Computed values

Formula  Symmetry  observed  Theory  Result
SrBi₂Ta₂O₉  No. 36  electronic permittivity = 5.3; SrBi2Ta2O9 (Cmc21): refractive index = 2.25 (film, at 1064 nm)  r²SCAN+rVV10 shifted to the HSE06 gap  refractive index at long wavelengths 2.07; electronic permittivity 4.28; refractive index at 589 nm 2.13; birefringence at long wavelengths 0.033; birefringence at 589 nm 0.035; Abbe number 23
Ca₃CoMnO₆  No. 15  -  r²SCAN+U  density 4.32 g/cm³
Cs₂Ta₃Cl₉  No. 12  -  r²SCAN+rVV10  formation energy -1.83 eV/atom
Hf₃RuAl₃Si₂  No. 189  -  DFT (r2SCAN)  cohesive energy with spin-orbit coupling 5.61 eV/atom
SrPt2SnSb  P21/m  -  DFT (r2SCAN)  volume 23.4 Å³/atom
La₂ScVO₆  No. 14  -  hybrid DFT (HSE06)  computed band gap 2.88 eV
Am₄Zr₃O₁₂  No. 2  -  DFT (r2SCAN)  energy above hull 15 meV/atom; cohesive energy 6.66 eV/atom; density 8.88 g/cm³; formation energy with spin-orbit coupling -3.517 eV/atom
Y₆Pt₂Zn  No. 71  -  DFT (r2SCAN)  absorption of a small sphere in water (400 to 700 nm) 22 μm²/μm³; absorption of a small sphere in water (700 to 1350 nm) 5.5 μm²/μm³
Na2Pa2Te5  Cmce  -  r²SCAN+rVV10  sizes of spin moments (with spin-orbit coupling, Pa) 0.86 μB; net spin moment (with spin-orbit coupling) 1.86 μB per formula unit
MgPtZn₄  No. 191  -  DFT (r2SCAN)  mean Bader charge (Mg) 1.62 e; mean Bader charge (Pt) -1.41 e; mean Bader charge (Zn) -0.05 e
Cu₆Zn  No. 148  -  DFT (r2SCAN)  volume 11.8 Å³/atom
LiTl2MoF6  Fm-3m  -  r²SCAN+U  nearest neighbours (Mo–F) 2.07 Å; nearest neighbours (Li–F) 2.11 Å; nearest neighbours (Tl–F) 2.96 Å